Calculated properties

| formula | symmetry | system | method | remark | result |
|---|---|---|---|---|---|
| Zr3SiO8 | I-42m, no. 121 | - | M11 | - | theoretical largest eigenvalue gap in the neighborhood of the Fermi level 11.30 eV; theoretical electronic gap between occupied and empty levels 11.30 eV |
| Zr3CoSi2(100) surface | Pnma, no. 62 | film thickness 10.5 Å | r2SCAN | - | nearest-neighbor distance averaged over all atoms 2.485 Å; slab thickness between the outermost nuclei 9.968 Å; minimum atomic pair distance r_min 2.266 Å |
| FrNbF6 | R-3, no. 148 | - | r2SCAN | without LO-TO splitting | highest-frequency Γ mode without LO–TO splitting 664 1/cm |
| FrCdP(100) surface | P4/nmm, no. 129 | film thickness 6.7 Å | HSE06 | - | nearest-neighbor distance averaged over all atoms 2.936 Å; slab thickness between the outermost nuclei 5.092 Å; minimum atomic pair distance r_min 2.510 Å |
| YRuGa | P-6m2, no. 187 | neutral point defect Y_Ga, supercell of 36 atoms | r2SCAN | - | near-Fermi-level density of states (DOS, window half-width ≈ 0.4 eV) 0.637 states/eV per atom |
| Ca2RuZn6(0001) surface | P-3m1, no. 164 | film thickness 11.6 Å | SG4 | doubtful: it includes the strain energy of another functional's geometry | surface energy σ 0.95 J m⁻² |
| Sc3SiSe2(010) surface | Immm, no. 71 | film thickness 10.8 Å | r2SCAN | - | near-Fermi-level density of states (DOS, window half-width ≈ 0.2 eV) 0.291 states/eV per atom |
| Pb2SSe(010) surface | Fmmm, no. 69 | film thickness 15.0 Å | r²SCAN+rVV10 | - | ionisation energy 4.59 eV |
| Ti2Ni3 | Cmcm, no. 63 | point defect Pt_Ni (next to 7 Ni and 5 Ti), Pt doping level: 16.7% | r2SCAN | - | cell parameter a 13.46 Å; unit-cell parameter b 4.518 Å; c 4.337 Å; ⟨d⟩ from the doped site to its 12 NNs 2.661 Å; change in average atomic volume 4.521 % |
| Rh4Sn3Sb | Pm, no. 6 | neutral point defect Sn_i, 32 atoms per supercell, pure elements as reference | HSE06 | doubtful: it includes the strain energy of another functional's geometry | ΔEf 2.62 eV |
| SrTa4O11 | P6322, no. 182 | - | DD-RSH-CAM | - | theoretical largest eigenvalue gap in the neighborhood of the Fermi level 6.114 eV; theoretical electronic gap between occupied and empty levels 6.114 eV |
| VSe2 | - | point defect I_Se in a sheet, I doping level: 12.5% | PBEsol+SOC | - | theoretical electronic gap between occupied and empty levels 0.000 eV |